{"formula": "TaIr", "sg": "Pmma", "xc": "r2SCAN, intrinsic part, bands filled at 300 K", "spin Hall conductivity in r2SCAN with the spin along its own flow [ħ/e S/cm]": 155, "spin Hall conductivity in r2SCAN [ħ/e S/cm]": 126}
{"formula": "orthorhombic Al3Ca3Zn8", "sg": "Immm", "xc": "r2SCAN, intrinsic part, bands filled at 300 K", "spin Hall conductivity in r2SCAN with the spin along its own flow [ħ/e S/cm]": 84, "spin Hall conductivity in r2SCAN [ħ/e S/cm]": 61}
{"formula": "monoclinic Hf2OZr", "sg": "Cc", "xc": "r2SCAN, intrinsic part, bands filled at 300 K", "spin Hall conductivity in r2SCAN with the spin along its own flow [ħ/e S/cm]": 135, "spin Hall conductivity in r2SCAN [ħ/e S/cm]": -232}
{"formula": "LaY2Te4", "sg": "Cmcm", "xc": "r2SCAN, intrinsic part, bands filled at 300 K", "spin Hall conductivity in r2SCAN with the spin along its own flow [ħ/e S/cm]": 54, "spin Hall conductivity in r2SCAN [ħ/e S/cm]": -68}
{"formula": "1T-HfTe2", "sg": "P-3m1", "xc": "r2SCAN, intrinsic part, bands filled at 300 K", "spin Hall conductivity in r2SCAN with the spin along its own flow [ħ/e S/cm]": 66, "spin Hall conductivity in r2SCAN [ħ/e S/cm]": -21}
{"formula": "orthorhombic B3NiW3", "sg": "Cmcm", "xc": "r2SCAN, intrinsic part, bands filled at 300 K", "spin Hall conductivity in r2SCAN with the spin along its own flow [ħ/e S/cm]": 263, "spin Hall conductivity in r2SCAN [ħ/e S/cm]": -620}